cubic Ti₃Ni (space group Pm3̄n), Hf_{Ti} center, sublattice concentration 1/24; vdW-DF3-opt2; density of states N(E) averaged over approximately E_F ± 0.4 eV 1.335 states/eV per atom